First-principles data

Calculations on the (11-20) surface of YAlCO (R-3m) (8.6 Å film) with r2SCAN yield a surface formation energy of 1.9 J/m².